{"formula": "Sn-doped polar HfO2 with a 3-fold coordinated vacancy next to two Sn atoms at Δμ(O) = −3 eV", "xc": "HSE06", "trap depth E_t for the first electron [eV]": 3.24, "optical trap energy of the first electron [eV]": 4.75, "binding energy (BE) [eV]": 0.471}